DFT results

amorphous InGaZnO4 of low density (5.53 g/cm³), In atom (neighbours O at 2.10, 2.11, 2.14 and 2.15 Å; H at 1.86 Å; nearest metal Zn at 3.03 Å; 1.86 Å from the defect) at interstitial H (charge -1; as H on metal; nearest metals In at 1.9 Å, In at 2.3 Å, Ga at 3.2 Å, In at 3.2 Å and In at 3.3 Å) by r²SCAN ΔSCF (remark: not checked against measurements; a learned potential made the glass; usually not the lowest form at this charge; without the cell's charged background, about 0.2 eV higher per unit of positive charge) => ΔEB(In 3d) with respect to the pristine-film In average -0.68 eV